First-principles data

We ran B2GP-PLYP-D3(BJ)//ωB97X-D3(BJ) on gaseous Ti(NMe2)(OH) (name: (dimethylamido)(hydroxo)titanium) (remark: the singlet is spin-contaminated, so the true gap is probably about twice this) and found that its E(singlet) − E(triplet) is 0.40 eV. When gaseous NiCl2(C2H4) (name: dichloro(ethylene)nickel) is calculated with ωB97M-V//ωB97X-D3(BJ) (remark: the singlet is spin-contaminated, so the true gap may differ much), the E(singlet) − E(triplet) is 0.46 eV. When gaseous MoCl4 (name: molybdenum tetrachloride) is calculated with PBE0-D3(BJ)//ωB97X-D3(BJ) (remark: the singlet is spin-contaminated, so the true gap is probably about twice this), the E(singlet) − E(triplet) is 0.36 eV. When gaseous Nb(SH)2⁺ (triplet, cation of: bis(sulfanyl)niobium) is calculated with PBE0-D3(BJ)//ωB97X-D3(BJ) (remark: the singlet is spin-contaminated, so the true gap is probably about twice this), the E(singlet) − E(triplet) is 0.28 eV. When gaseous TaMe4⁻ (triplet, anion of: tetramethyltantalum) is calculated with PBE0-D3(BJ)//ωB97X-D3(BJ) (remark: the singlet is spin-contaminated, so the true gap is probably about twice this), the E(singlet) − E(triplet) is 0.22 eV. When gaseous Mo(O)HCl (name: chlorohydridooxomolybdenum) is calculated with r2SCAN-D4//ωB97X-D3(BJ) (remark: the singlet is spin-contaminated, so the true gap is probably about twice this), the E(singlet) − E(triplet) is 0.23 eV. We ran r2SCAN-D4//ωB97X-D3(BJ) on gaseous SeMe⁺ (triplet, cation of: methylselenium) (remark: the singlet is spin-contaminated, so the true gap is probably about twice this) and found that its E(singlet) − E(triplet) is 0.37 eV. When gaseous Zn(NEtMe)⁺ (triplet, cation of: (ethylmethylamido)zinc) is calculated with r2SCAN-D4//ωB97X-D3(BJ) (remark: the singlet is spin-contaminated, so the true gap is probably about twice this; the ion is at best metastable), the E(singlet) − E(triplet) is 0.11 eV. When gaseous RhOCl2⁻ (triplet, anion of: dichlorooxorhodium) is calculated with ωB97M-V//ωB97X-D3(BJ) (remark: the singlet is spin-contaminated, so the true gap is probably about twice this), the E(singlet) − E(triplet) is 0.24 eV. We ran PBE0-D3(BJ)//ωB97X-D3(BJ) on gaseous Mo(CO)2 (name: dicarbonylmolybdenum) (remark: the singlet is spin-contaminated, so the true gap may differ much; a ground state's spin is unsure) and found that its E(singlet) − E(triplet) is 0.16 eV. When gaseous TeI⁺ (triplet, cation of: tellurium monoiodide) is calculated with B2GP-PLYP-D3(BJ)//ωB97X-D3(BJ) (remark: the singlet is spin-contaminated, so the true gap is probably about twice this), the E(singlet) − E(triplet) is 0.28 eV. When gaseous TaCl(NMe2)⁻ (triplet, anion of: chloro(dimethylamido)tantalum) is calculated with ωB97M-V//ωB97X-D3(BJ) (remark: the singlet is spin-contaminated, so the true gap is probably about twice this; a ground state's spin is unsure), the E(singlet) − E(triplet) is 0.32 eV. When gaseous Zn(NiPr2)⁺ (triplet, cation of: (diisopropylamido)zinc) is calculated with ωB97M-V//ωB97X-D3(BJ) (remark: the singlet is spin-contaminated, so the true gap may differ much; a ground state's spin is unsure; the ion is at best metastable), the E(singlet) − E(triplet) is 0.13 eV. When gaseous WCpH2⁻ (triplet, anion of: (cyclopentadienyl)dihydridotungsten) is calculated with ωB97M-V//ωB97X-D3(BJ) (remark: the singlet is spin-contaminated, so the true gap may differ much), the E(singlet) − E(triplet) is 0.22 eV. We ran PBE0-D3(BJ)//ωB97X-D3(BJ) on gaseous WMe4 (name: tetramethyltungsten) (remark: the singlet is spin-contaminated, so the true gap is probably about twice this) and found that its E(singlet) − E(triplet) is 0.40 eV. We ran r2SCAN-D4//ωB97X-D3(BJ) on gaseous ZrBr3⁻ (triplet, anion of: zirconium tribromide) (remark: the singlet is spin-contaminated, so the true gap may differ much; a ground state's spin is unsure) and found that its E(singlet) − E(triplet) is 0.07 eV.